{"compound": "triclinic RbB2F7", "space_group": "P1", "method": "DFT-r2SCAN", "ε_inf": 1.79}
{"compound": "cubic lithium barium fluoride (LiBaF3)", "space_group": "Pm-3m", "method": "DFT-r2SCAN", "ε_inf": 2.50, "frequency of the lowest-lying optical mode [cm-1]": 138, "highest vibrational frequency [cm-1]": 501}
{"compound": "LiSCN", "space_group": "C2/m", "method": "DFT-r2SCAN", "ε_inf": 2.90}
{"compound": "KBrO3", "space_group": "R3m", "method": "DFT-r2SCAN", "ε_inf": 2.80, "frequency of the lowest-lying optic mode at the zone centre [cm-1]": 98, "top of the phonon spectrum at Γ with the LO–TO correction applied [cm-1]": 806, "mean wavenumber of the polar vibrational modes [cm-1]": 120}